LaLuAl2O6 (R3)
functional: DFT (PBE)
lattice constant a: 5.333 Å
lattice constant c: 13.13 Å
density: 7.145 g/cm³
mean distance to the nearest neighbour: 1.987 Å
shortest distance from Al to its first shell of neighbours: 1.900 Å
longest distance from Al to its first shell of neighbours: 1.958 Å

NiCrPO$_{5}$ (C2/c)
functional: PBE+U
lattice constant a: 7.601 Å
lattice constant b: 7.618 Å
lattice constant c: 7.191 Å
β of the conventional cell: 121.6 °